DFT results

an In vacancy near the interface of In0.5Ga0.5As strained in-plane to the InP(001) lattice (0.8 Å into the InP from interface 1, at a site bonded to 2 As + 2 P) was studied in HISS (remark: one site in one model; the defect moves or rebonds away from this site; not converged with the cell's size; the same calculation in HSE06 missed its lab check), where its transition level above valence band of In0.5Ga0.5As (+3/+1) equals 0.13 eV and its transition level above valence band of In0.5Ga0.5As (+1/-2) equals 0.66 eV. Within HISS, a Ga vacancy near the interface of Al2O3 on As-terminated In0.5Ga0.5As(001) (5.4 Å into the In0.5Ga0.5As from interface 2, the lower As-terminated (001) face of In0.5Ga0.5As against Al2O3, at a site bonded to 4 As) (remark: one site in one model; the defect moves or rebonds away from this site; includes a wider rearrangement of the stack; not converged with the cell's size; the same calculation in HSE06 missed its lab check) is found to have a transition level above valence band of In0.5Ga0.5As (+1/-1) of 0.58 eV.